[PBEsol] Ni₂Pd₇ (Fmmm, No. 69): transverse speed of sound in a polycrystal = 2.447 km/s, elastic Debye temperature = 341.8 K
[PBEsol] dilithium oxide (P4₂/mnm, No. 136), (001) plane strained biaxially by +1%: energy relative to the unstrained cell = 0.459 meV/atom, mean in-plane stress, positive in tension = 1.307 GPa
[LAK] tetragonal rutile tin(IV) oxide, +0.8% [110] uniaxial strain: energy relative to the unstrained cell = 0.757 meV/atom, uniaxial stress, positive in tension = 2.847 GPa
[r2SCAN] ordered Hg₀.₅Zn₀.₅Se (Cm, No. 8): energy of formation = -0.54 eV/atom